Simulation summary

According to DFT-PBEsol, polar o-ZrO2 with 6.25% of the cations replaced by Ba and 3.12% of the O sites left vacant as compensation (coherently strained (111) film, 0% biaxial, disorder represented by one Zr30Ba2O62 quasirandom cell, single ferroelectric domain, 1-axis long, 3-axis parallel to the fluorite-referenced polarization) (remark: not checked against measurements) has a C44 of 77 GPa, a C55 of 70 GPa and a C66 of 92 GPa.
According to transition-state theory on optB88-vdW//r²SCAN+rVV10, TiCl4 adsorbed on a full inhibitor layer of bis(dimethylamino)dimethylsilane (bound by SiMe2(NMe2)2 + H* → SiC4H12N* + C2H7N; 2.1 per nm²) on amorphous SiO2 with 4.1 OH/nm² (A = 1.45 nm² per cell) (remark: not checked against measurements; one patch of a glass that a learned potential made; the slab has a lower form; with estimated vibrations) has an E_a(molecular desorption, 250 °C) in the Arrhenius rate law of 0.61 eV, a log10 of the first-order rate constant for molecular desorption in s⁻¹ at 150 °C of 10.1, a log10 of the first-order rate constant for molecular desorption in s⁻¹ at 250 °C of 11.5 and a log10 of the first-order rate constant for molecular desorption in s⁻¹ at 350 °C of 12.5.